{"compound": "RbKCaH4", "space_group": "I4mm", "method": "PBEsol+D3(BJ)", "K0 [GPa]": 22}
{"compound": "CaZnSn", "space_group": "F-43m", "method": "HSE06", "K0 [GPa]": 47}
{"compound": "Y3AgAl3Ge2", "space_group": "P-62m", "method": "PBEsol", "K0 [GPa]": 88}
{"compound": "LaHgSi", "space_group": "P63/mmc", "method": "r2SCAN", "K0 [GPa]": 80}